Simulation summary

With HSE06 on r2SCAN geometries, we obtain for an In atom (neighbours O at 2.16, 2.17, 2.18, 2.20 and 2.31 Å; nearest metal Ga at 2.97 Å; 2.13 Å from the defect) at an O vacancy (charge +1; the missing O was bonded to 1 In, 1 Ga and 2 Zn; nearest metals Ga at 1.6 Å, In at 2.1 Å, Zn at 2.2 Å, Zn at 2.9 Å and Zn at 2.9 Å) in amorphous indium gallium zinc oxide with an atomic ratio of In:Ga:Zn = 5:1:6 (remark: not checked against measurements; a learned potential made the glass; it may ionize in a larger cell; this method's Ga and In couplings were 30 to 70% too small in two measured radicals; the isotropic part lacks core polarization; this form is never the stable one in HSE06) an isotropic ¹¹⁵In HFCC of 1481 MHz, an A$_{min}$(¹¹⁵In) (hyperfine principal value of smallest magnitude) of 1423 MHz, a middle eigenvalue of the In-115 hyperfine matrix (ordered by magnitude) of 1423 MHz and a largest-magnitude principal value of the ¹¹⁵In hyperfine tensor of 1597 MHz.
With HSE06 on r2SCAN geometries, we obtain for an In atom (neighbours O at 2.03, 2.07, 2.07 and 2.13 Å; nearest metal Zn at 3.28 Å; 2.29 Å from the defect) at an O vacancy (charge +1; the missing O was bonded to 3 In; nearest metals In at 1.7 Å, In at 2.2 Å, In at 2.3 Å, Ga at 3.1 Å and Zn at 3.4 Å) in amorphous In-Ga-Zn oxide (In:Ga:Zn = 2:3:1) (remark: not checked against measurements; a learned potential made the glass; this method's Ga and In couplings were 30 to 70% too small in two measured radicals; the isotropic part lacks core polarization; this form is never the stable one in HSE06) an isotropic ¹¹⁵In HFCC of 336 MHz, an A$_{min}$(¹¹⁵In) (hyperfine principal value of smallest magnitude) of 321 MHz, a middle eigenvalue of the In-115 hyperfine matrix (ordered by magnitude) of 323 MHz and a largest-magnitude principal value of the ¹¹⁵In hyperfine tensor of 362 MHz.